At the r²SCAN level, Ta on Hf's site next to Y on Hf's site in monoclinic HfO2 (space group P21/c) (charge 0) (remark: such values missed their lab check) shows an oxygen 1s initial-state core-level shift (CLS) in binding energy with respect to the pristine crystal, for the one atom with the lower value among 2 inequivalent types 3.0 Å from the center of the defect of -0.13 eV, an O 1s BE(defective) − BE(pristine), initial state only, single atom, higher-valued of 2 kinds of site at 3.0 Å from the defect centre of 0.28 eV, an O 1s XPS binding energy shift from the pristine host (initial-state approximation, one atom 3.3 Å away from the defect center) of -0.29 eV, an O 1s XPS binding energy shift from the pristine host (initial-state approximation, one atom 3.7 Å away from the defect center) of 0.23 eV, an O 1s XPS binding energy shift from the pristine host (initial-state approximation, one atom 3.8 Å away from the defect center) of -0.24 eV and an O 1s XPS binding energy shift from the pristine host (initial-state approximation, one atom 4.0 Å away from the defect center) of 0.33 eV.